First-principles data

Compound	Symmetry	System	Method	Electron affinity [eV]
InBiTe2	R3m	(11-20) surface, 8.8 Å film	DFT (LDA)	3.9